DFT results

compound, space group, system, method, result
Np1 Si2, C2/c, "+4.5% biaxial strain in the (001) plane, other dimensions held", PBEsol, average nearest-neighbor distance 2.578 angstrom; minimum first-shell coordination distance d_min of Np 3.081 angstrom; maximum distance from Np to its first-shell neighbors 3.110 angstrom
B1 Ga1 N2, P-4m2, -1% uniaxial strain along [110], HSE06, "calculated Eg (direct) 4.890 eV; strain energy per atom 0.857 meV atom⁻¹; σ (uniaxial, tension positive) -3.167 GPa"
As1 Na2 P1 Si1, Ima2, -, PBEsol+D3, hole effective mass (harmonic mean over directions) 1.067 m_0
Ca2 I6 Mn1, P-31m, at 1 GPa, DSH, net spin moment 0.56 Bohr magnetons per atom
HfSnSe2Te2, P3m1, -, rev-vdW-DF2, "near-Fermi-level density of states (DOS, window half-width ≈ 0.4 eV) 0.344 states/eV per atom"
Al7 Co2 Nb2 Ta1, Cm, -1.5% uniaxial strain along [010], rMS-RPBEl, "near-Fermi-level density of states (DOS, window half-width ≈ 0.4 eV) 0.628 states/eV per atom"
RbSeO4, P-1, -, PBEsol, calculated Eg (direct) 3.284 eV
Mg2GdAg, I4/mmm, at 1.5 GPa, PBEsol+U, "near-Fermi-level density of states (DOS, window half-width ≈ 0.4 eV) 0.466 states/eV per atom; largest single-site spin moment (m_max) 7.055 Bohr magnetons"
Pt2 S3 Se3 Ta1, Cm, +2.4% biaxial strain in the (100) plane, rev-vdW-DF2, atomic volume 20.8 Å3/atom
ordered W0.25Mo0.75Se2, P-6m2, -, rev-vdW-DF2, hole effective mass (harmonic mean over directions) 1.028 m_0
K1 Np2 Te6, Immm, -, vdW-DF2, "near-Fermi-level density of states (DOS, window half-width ≈ 0.2 eV) 0.712 states/eV per atom; spin polarization around the Fermi energy 78.01 %"
Ga3 Ti1 V2, Cmmm, -, r2SCAN+D3(BJ), atomic volume 14.0 Å3/atom